crystal	space group	system	method	remark	total spin moment m_s of the cell [Bohr magnetons]	highest spin moment of any atom [Bohr magnetons]
Zn2CdMg3O6	P3m1	Ni_{Zn} defect (site 1 of 2), site fraction 1/6	LAK	doubtful: the moment doesn't fit the electron count, so bands are partly filled on this k-mesh	2.125	1.699